Simulation summary

transition-state theory on HSE06-D3(BJ)//r2SCAN+rVV10 run on α-cristobalite SiO2(101) with an F coverage of 4.9 nm⁻², ligand transfer F* + SiBr(CH3)3 → Br* + SiF(CH3)3, which hands Br to a top Si atom (originally bonded to 3 O and 1 F), 1.63 nm^2 surface supercell (remark: r2SCAN+rVV10 missed its lab check on barriers) finished: log10 of the reaction rate per free site (s⁻¹) from the gas at 1 Torr and 150 °C = -17.6, log10 of the reaction rate per free site (s⁻¹) from the gas at 1 Torr and 250 °C = -14.1, log10 of the reaction rate per free site (s⁻¹) from the gas at 1 Torr and 350 °C = -11.7, log10 of the first-order rate constant in s⁻¹ for reaction of the adsorbed reactant at 150 °C = -11.2, log10 of the first-order rate constant in s⁻¹ for reaction of the adsorbed reactant at 250 °C = -6.8, log10 of the first-order rate constant in s⁻¹ for reaction of the adsorbed reactant at 350 °C = -3.7
transition-state theory on r2SCAN+rVV10 run on 2×2 Si(111) (adatoms plus rest atoms), clean, etch step CHF3(g) → CF2 (on 2 Si) + F (on 1 Si) + H (on 1 Si), with the surface's Si-Si parted (CHF3 breaking its C-F bond), 1.54 nm^2 surface supercell (remark: not checked against measurements) finished: log10 of the reaction rate per free site (s⁻¹) from the gas at 1 Torr and 25 °C = -9.2, log10 of the reaction rate per free site (s⁻¹) from the gas at 1 Torr and 250 °C = -4.4, log10 of the reaction rate per free site (s⁻¹) from the gas at 1 Torr and 600 °C = -1.5, log10 of the first-order rate constant in s⁻¹ for reaction of the adsorbed reactant at 25 °C = -3.3, log10 of the first-order rate constant in s⁻¹ for reaction of the adsorbed reactant at 250 °C = 3.1, log10 of the first-order rate constant in s⁻¹ for reaction of the adsorbed reactant at 600 °C = 6.6
transition-state theory on HSE06-D3(BJ)//r2SCAN+rVV10 with a ωB97M-V cluster correction run on otherwise H-covered Ge(001)-2×1, reaction Si2Cl6(g) → Si2Cl5* + Cl* (dissociative adsorption) at the two atoms of one dimer (bare Ge and bare Ge), 2.56 nm² cell (remark: r2SCAN+rVV10 missed its lab check on barriers; a barrierless path may exist) finished: log10 of the reaction rate per free site in s⁻¹ from the gas at 1 Torr and 300 °C = 1.1, log10 of the reaction rate per free site in s⁻¹ from the gas at 1 Torr and 400 °C = 1.0, log10 of the reaction rate per free site in s⁻¹ from the gas at 1 Torr and 500 °C = 0.9, log₁₀ of the first-order rate constant for reaction from the adsorbed state, in s⁻¹, at 300 °C = 7.4, log₁₀ of the first-order rate constant for reaction from the adsorbed state, in s⁻¹, at 400 °C = 8.1, log₁₀ of the first-order rate constant for reaction from the adsorbed state, in s⁻¹, at 500 °C = 8.6